DFT results

Calculations on Ag2SnTe2Se in Cmc21 with r²SCAN+rVV10 shifted to the HSE06 gap yield a n(0) of 3.39, an electronic part of the relative permittivity (ε_el) of 11.5, a refractive index at 589 nm of 3.23, a long-wavelength refractive-index anisotropy of 0.174, a birefringence (λ = 589 nm) of 0.612 and an absorption threshold for vertical transitions at α = 1 μm⁻¹ of 0.60 eV.